We ran r2SCAN+rVV10 on NOF3 (R3m) and found that its volumetric mass density is 2.09 g/cc, its energy above the lowest-energy combination of other phases is 13 meV/atom and its atomisation energy per atom is 2.62 eV/atom.

When ScNb3O6 (P6322) is calculated with r2SCAN meta-GGA, the volumetric mass density is 5.77 g/cc, the energy above the lowest-energy combination of other phases is 13 meV/atom and the atomisation energy per atom is 6.97 eV/atom.

When cubic Ta5Ru3 (Im-3m, #229) is calculated with r2SCAN meta-GGA, the volumetric mass density is 15.53 g/cc, the energy above the lowest-energy combination of other phases is 11 meV/atom, the atomisation energy per atom is 7.69 eV/atom and the DOS at EF is 0.65 per eV per atom.

We ran r2SCAN+rVV10 on MgSiTe3 (R-3) and found that its volumetric mass density is 4.86 g/cc, its energy above the lowest-energy combination of other phases is 103 meV/atom, its atomisation energy per atom is 3.19 eV/atom and its DOS at EF is 0.80 per eV per atom.